First-principles data

compound; symmetry; case; theory; remark; result
MnAu2Zn; Fm-3m; (110)-oriented surface, thickness t = 8.9 Å; WC; doubtful; spin polarization around the Fermi energy -16.30 %
cubic CsYbBr3; -; -; DD-r2SCANH; 4f levels left out; "theoretical largest spacing between adjacent energy levels near the Fermi level 6.909 eV; theoretical E_gap (HOMO-LUMO) 6.909 eV"
La4SSe5; Immm; (100)-oriented surface, thickness t = 8.6 Å; r²SCAN; -; surface formation energy 0.74 J/m^2
Ba3SrNi2O8; Amm2; -; GGA-PBEsol; -; "N(E) within ~0.4 eV of EF 0.937 states/eV per atom; spin polarization around the Fermi energy -20.63 %; highest spin moment of any atom 0.250 μ_B; enthalpy of mixing ΔH_mix from the I4/mmm end members Ba2NiO4 and Sr2NiO4 6.792 meV/atom"
Y2Pd4CuGa3; P-4m2; neutral Cu on the Ga site (Cu_Ga) (5-fold site), 40-atom simulation cell, with respect to the elemental phases; r²SCAN; -; defect formation enthalpy ΔHf 1.23 eV
Rh4CoNi5; C2/m; -; GGA-PBEsol; without LO-TO splitting; highest-frequency Γ mode without LO–TO splitting 273 cm^-1
tetragonal zircon bismuth vanadate; I41/amd; Ag substituting for vanadium (Ag_V), on 1 of 6 sublattice sites; GGA-PBEsol; -; substitutional energy 11.76 eV
Hf2ZrNi2Si3; C2/m; -; HSE; -; N(E) within ~0.4 eV of EF 0.351 states/eV per atom
NiAu2Sn4; C2/m; (001) surface, 17.3 Å film; r²SCAN; -; "mean nearest-neighbour distance 2.621 Å; extent of the slab's atomic coordinates along the surface normal 16.77 Å; separation of the closest pair of atoms 2.558 Å"
Pt2S3Se; Cm; two-dimensional crystal, number of layers: 1; WC; doubtful; electron affinity (EA) 4.71 eV
K2H6CoP2O8; C2/m; neutral H vacancy defect (Vac_H) (next to 1 O), 38 atoms per supercell; BLYP; -; "total spin magnetic moment of the cell 7 μ_B; highest spin moment of any atom 2.847 μ_B"
Cu3SbS4; Pmn21; Pd substituting for Sb (Pd_Sb), on 1 of 4 sublattice sites; r²SCAN; -; substitutional energy 0.48 eV
Fe3Co2Pt; P-3m1; (10-10) surface, 14.0 Å film; r²SCAN; -; surface formation energy 2.24 J/m^2
In7FeSe8; P3m1; dopants close together; PBEsol+SOC; -; "total spin magnetic moment of the cell 7.992 μ_B; highest spin moment of any atom 3.266 μ_B; maximum absolute local orbital moment 0.145 μ_B"
half-Heusler ZrNiGe; F-43m; (110) surface, 4.1 Å film; PBEsol+DMFT; -; "maximum long-time d-shell magnetic moment in the paramagnetic phase 0.015 μ_B; instantaneous d-shell moment (maximum over sites) 1.017 μ_B"
Y7Pd2Se2; Imm2; neutral Y vacancy defect (Vac_Y) (next to 2 Pd and 2 Se), 33 atoms per supercell; GGA-PBEsol; -; N(E) within ~0.4 eV of EF 0.922 states/eV per atom
Pb3CdSn3Te7; P1; neutral Te-on-Pb antisite (site 2 of 3), 28-atom cell, from the pure elements; r2SCAN+rVV10+SOC; doubtful: it includes the strain energy of another functional's geometry; defect formation enthalpy ΔHf 1.29 eV
AuAlClBr3; P1; -; DFT-LDA; without LO-TO splitting; highest-frequency Γ mode without LO–TO splitting 483 cm^-1
NaAgGa2Se4; I-4; -; DFT-LDA; -; "Hill shear modulus 10.64 GPa; aggregate Young's modulus Y (VRH) 29.86 GPa; largest normal-mode wavenumber at the simulation cell's Brillouin-zone center 261.0 cm^-1; polycrystalline Poisson's ratio ν (Hill average) 0.404; longitudinal sound speed in the polycrystalline material 3.656 km s⁻¹; polycrystalline transverse sound velocity 1.470 km s⁻¹"
HfTiAu2; C2/m; -; GGA-PBEsol; -; net spin moment 0.26 μ_B/atom
Ti4TaRu3Al2; P4mm; -; GGA-PBEsol; -; "elastic modulus C33 167.8 GPa; elastic modulus C44 76.25 GPa; polycrystalline Poisson's ratio ν (Hill average) 0.324; longitudinal sound speed in the polycrystalline material 5.659 km s⁻¹; polycrystalline transverse sound velocity 2.888 km s⁻¹; elastic Debye temperature θD 390.0 K"
GeSi13; P1; neutral Ge on the Si site (Ge_Si) (site 4 of 7), 42-site supercell, μ_Ge at the Ge-rich limit; vdW-DF3-opt1; doubtful: it includes the strain energy of another functional's geometry; defect formation enthalpy ΔHf 0.04 eV
hafnium disilicide; C2/c; -; r²SCAN; -; "a-axis lattice constant 3.657 Å; unit-cell edge length b 14.59 Å; length of lattice vector c 3.640 Å"
Sc2Mn2CSi2; I4/mmm; neutral C vacancy, 35-atom cell, from the pure elements; r2SCAN+rVV10; doubtful: it includes the strain energy of another functional's geometry; defect formation enthalpy ΔHf -0.66 eV
GdPd2Si; Pnma; (100) surface, 7.3 Å film; HSE; doubtful: it includes the strain energy of another functional's geometry; surface formation energy 1.62 J/m^2
Mo10Si5P; I422; Sb substituting for Si (Sb_Si) (next to 8 Mo and 2 P), on 1 of 15 sublattice sites; r²SCAN; -; substitutional energy 3.51 eV
MnWN2; P63/mmc; Cr substituting for W, 1 in 8; r²SCAN; -; "N(E) within ~0.4 eV of EF 0.422 states/eV per atom; spin polarization around the Fermi energy -8.38 %; highest spin moment of any atom 2.997 μ_B"
sodium tetraiodoaluminate; I-4; Ga substituting for Al (Ga_Al), on 1 of 8 sublattice sites; HSE; -; "a-axis lattice constant 7.344 Å; average distance from the impurity site to the 4 nearest atoms 2.567 Å; volumetric strain based on volume per atom 0.893 %"
A-type Y2O3; P-3m1; Gd substituting for Y, 1 in 18; GGA-PBEsol; -; "total spin magnetic moment of the cell 7 μ_B; highest spin moment of any atom 6.828 μ_B"
Mo3Co2NiSi3; P3m1; (11-20)-oriented surface, thickness t = 7.6 Å; r²SCAN; -; workfunction 4.55 eV
AgCdGaTe3; Cm; (010)-oriented surface, thickness t = 8.9 Å; r²SCAN; -; surface formation energy 0.23 J/m^2
Hf2Zr2S5Te3; -; As substituting for S (As_S) (site 3 of 5) in a sheet, on 1 of 15 sublattice sites; r²SCAN; -; "a-axis lattice constant 3.731 Å; unit-cell edge length b 13.18 Å; separation of the outermost nuclei along the surface normal 3.968 Å; average distance from the impurity site to the 3 nearest atoms 2.620 Å; ΔA_atom/A_atom 0.227 %"